r2SCAN run on InScAl2N4 (I-4m2) finished: volume = 10.3 Å³ per atom
PBEsol run on Mn4Co8Sn3Si (R-3m) finished: net moment = 1.25 μB per atom